PET-OMAD-S (machine-learned potential) gives L10 TaIr an E_form of -0.60 eV/atom.
SCAN+rVV10 predicts that VPt2Se4Te2 in C2/m has an E_form of -0.50 eV/atom.
hybrid DFT (HSE06) predicts that TaNb3CN in Imm2 (remark: doubtful: it includes the strain energy of another functional's geometry) has an E_form of -0.71 eV/atom.
DFT (PBEsol) gives KZnHgAlS4 in C2 an E_form of -0.82 eV/atom.
DFT (PBEsol) predicts that Mg6HfO8 in Fm-3m has an E_form of -2.82 eV/atom.
MS-PBEl gives Sc5RuAl4 in P4/mmm (remark: doubtful: it includes the strain energy of another functional's geometry) an E_form of -0.50 eV/atom.
PET-OMat-S (machine-learned potential) gives Sc2NiAg in Fm-3m an E_form of -0.34 eV/atom.
DFT (PBEsol) predicts that Ba2SnO4 in Fddd has an E_form of -2.33 eV/atom.
hybrid DFT (HSE06) gives BaScPd2Ga2 in P-3m1 an E_form of -0.86 eV/atom.
r²SCAN+D3(BJ) predicts that Y4Ge2Br3Cl in Cm has an E_form of -1.87 eV/atom.
DFT (r2SCAN) gives Ba3Sr2CaSi2Cl4 in C2 an E_form of -1.65 eV/atom.
DFT (PBEsol) gives CaFeOSe in P21 an E_form of -1.52 eV/atom.